First-principles data

- the aqueous equilibrium [Ca(OH)(H2O)6]⁺ + H2O ⇌ [Ca(OH)2(H2O)6] + H⁺: r2SCAN-D4/SMD//B3LYP-D4 with no outer waters and a literature proton hydration energy (remark: the same calculation in ωB97M-V/SMD missed its lab check; the method's mean absolute error on like measurements is 4.0 log units) pKa value at 25 °C 15.0
- acid ionization of [In(C2H8N2)(H2O)4]³⁺ in water to H⁺ and the conjugate base [In(C2H8N2)(OH)(H2O)3]²⁺, ligand, in any protonation state: ethylenediamine: ωB97M-V/C-PCM//B3LYP-D4 with no outer waters and a literature proton hydration energy (remark: the same calculation in ωB97M-V/SMD missed its lab check) pKa value at 25 °C -6.1
- C2H3N3(aq) ⇌ H⁺(aq) + C2H2N3⁻(aq), ligand, in any protonation state: 1,2,3-triazole: ωB97M-V/SMD//B3LYP-D4 with no outer waters and a literature proton hydration energy (remark: this method missed its lab check; the method's mean absolute error on like measurements is 3.0 log units) pKa value at 25 °C 11.6, ΔG°_rxn(25 °C) 66.4 kJ/mol
- deprotonation of [Ge(OH)2(H2O)] to [Ge(OH)3]⁻ and H⁺ in aqueous solution: PBE0-D3(BJ)/SMD//B3LYP-D4 with no outer waters and a literature proton hydration energy (remark: the same calculation in ωB97M-V/SMD missed its lab check; the method's mean absolute error on like measurements is 4.1 log units) pKa value at 25 °C 7.3
- the aqueous equilibrium [Ca(H2O)8]²⁺ ⇌ [Ca(OH)(H2O)6]⁺ + H2O + H⁺: r2SCAN-D4/SMD//B3LYP-D4 with 12 explicit outer waters (remark: the same calculation in ωB97M-V/SMD missed its lab check; the method's mean absolute error on like measurements is 2.6 log units) pKa value at 25 °C 7.3
- [MoO2(H3SiO4)2(H2O)2] = [MoO2(H3SiO4)2(OH)]⁻ + H2O + H⁺ in water, ligand, in any protonation state: silicate: ωB97M-V/SMD//B3LYP-D4 with no outer waters and a literature proton hydration energy (remark: this method missed its lab check; the method's mean absolute error on like measurements is 4.1 log units) pKa value at 25 °C 1.7, ΔG°_rxn(25 °C) 9.7 kJ/mol
- [Ag(NH3)(H2O)]⁺(aq) = [Ag(NH3)(OH)](aq) + H⁺(aq): ωB97M-V/SMD//B3LYP-D4 with 12 explicit outer waters (remark: this method missed its lab check; the method's mean absolute error on like measurements is 1.6 log units) pKa value at 25 °C 7.8, ΔG°_rxn(25 °C) 44.5 kJ/mol
- loss of H⁺ and H2O from [Al(OH)(H2O)5]²⁺ to give [Al(OH)2(H2O)3]⁺ in aqueous solution: PBE0-D3(BJ)/SMD//B3LYP-D4 with 12 explicit outer waters (remark: the same calculation in ωB97M-V/SMD missed its lab check; the method's mean absolute error on like measurements is 2.2 log units) pKa value at 25 °C 4.6